Calculated properties

monoclinic W$_{15}$RhB$_{16}$(331) surface (C2)
functional: r2SCAN
surface energy per unit area: 2.51 J m-2

monoclinic SrO$_{2}$ (C2/c)
functional: r²SCAN+rVV10
net spin moment: 0.00 μ_B/atom

triclinic FeV$_{2}$O$_{6}$(010) surface (P-1), on: anion
functional: r²SCAN+U
anion-site hydrogen adsorption energy ΔE$_{ads}$: -0.82 eV

orthorhombic ZrGe (Pnma)
functional: r²SCAN+rVV10
shear modulus μ: 78 GPa
E-modulus: 196 GPa

monoclinic Pt$_{2}$Ge$_{5}$(30-1) surface (C2/c)
functional: LDA
surface energy per unit area: 0.96 J m-2

monoclinic Ag$_{2}$CdSiSe$_{3}$S (Cm)
functional: G0W0 with spin-orbit coupling
calculated bandgap: 1.66 eV

monoclinic LaCuS$_{2}$ (P2$_{1}$/c)
functional: r2SCAN
crystal density: 5.35 g/cc
E$_{hull}$ (compound itself excluded from the hull): 12 meV atom⁻¹
energy of cohesion: 5.12 eV atom⁻¹
lab value: density 5.3 g/cm³ (monoclinic, single crystal, X-ray density)

rutile TiO$_{2}$ (P4$_{2}$/mnm)
functional: derived from HSE06, and from the study of self-trapping (r²SCAN, with the carrier's self-interaction removed), with any spin-orbit correction
calculated band gap (including any spin-orbit correction) minus the self-trapped electron level depth: 2.73 eV

monoclinic BaSn$_{3}$S$_{4}$ (Pm)
functional: r²SCAN+rVV10
crystal density: 4.89 g/cc
E$_{hull}$ (compound itself excluded from the hull): 43 meV atom⁻¹
energy of cohesion: 4.11 eV atom⁻¹

hexagonal LaAg$_{2}$Ga$_{3}$ (P6/mmm)
functional: r2SCAN
crystal density: 7.89 g/cc
E$_{hull}$ (compound itself excluded from the hull): 98 meV atom⁻¹
energy of cohesion: 3.41 eV atom⁻¹
electronic DOS g(E$_{F}$): 0.29 per eV per atom

tetragonal LaVO4 (I41/amd), (100) surface
functional: r2SCAN
anion-site hydrogen adsorption energy ΔE$_{ads}$: 0.30 eV

orthorhombic Cs$_{2}$SnP$_{2}$ (Ibam)
functional: r2SCAN
crystal density: 3.93 g/cc
E$_{hull}$ (compound itself excluded from the hull): 13 meV atom⁻¹
energy of cohesion: 2.79 eV atom⁻¹

B2 CoGa (Pm-3m)
functional: r2SCAN
formation energy E$_{f}$ of the most favorable swap defect between two different elements: 2.24 eV

triclinic Ir$_{7}$VN$_{16}$ (P1)
functional: r²SCANh
calculated bandgap: 0.00 eV

ZrTi3 (P63/mmc), (21-30) surface
functional: r2SCAN
work function Φ: 3.42 eV

G-phase Nb$_{6}$Co$_{16}$Ge$_{7}$(110) surface
functional: r2SCAN
E$_{ads}$(H) from r2SCAN: -1.01 eV
E$_{ads}$ of OH (r2SCAN): -1.857 eV
r²SCAN adsorption energy difference ΔE_H − ΔE_OH: 0.85 eV

Ti6GaSi (P-6m2), (0001) surface
functional: RPBE
remark: on the Ti3Si side of (0001), next to Si and Ti
final-state energy E$_{FS}$ for N$_{2}$ dissociation (adjacent fragments, RPBE): -3.88 eV

Nb2Co3Ga (P63/mmc)
functional: r2SCAN
degree of current spin polarization (negative when minority-spin dominated): 38 %
minimum plasma energy ħω_p over all directions: 2.35 eV
largest principal plasma frequency: 3.60 eV
bulk resistivity times mean free path, ρ$_{0λ}$: 16.8 10⁻¹⁶ Ω m²
resistivity × electron MFP, best axis: 11.1 10⁻¹⁶ Ω m²
resistivity scaling figure of merit ρ$_{0}$ × λ (worst axis): 22.7 10⁻¹⁶ Ω m²

tetragonal Hf$_{2}$ZrGeO$_{8}$ (I-42m)
functional: HSE06
low-frequency dielectric constant: 22.7

orthorhombic V$_{20}$GaSi$_{4}$C$_{7}$(001) surface (Cmm2)
functional: r2SCAN
surface energy per unit area: 2.69 J m-2

orthorhombic Nd$_{2}$Mo$_{3}$O$_{12}$ (Pbcn)
functional: r2SCAN
enthalpy of formation: -2.66 eV atom⁻¹

monoclinic Bi$_{24}$IrTe$_{23}$Se$_{24}$ (Cm)
functional: r²SCAN+rVV10
net spin moment: 0.00 μ_B/atom

tetragonal Ru$_{4}$AlGe$_{3}$(104) surface (P4/mmm)
functional: r2SCAN
work function Φ: 4.78 eV

monoclinic ordered CuGa$_{0.5}$Al$_{0.5}$O$_{2}$(11-1) surface (P2/m)
functional: r2SCAN
surface energy per unit area: 0.95 J m-2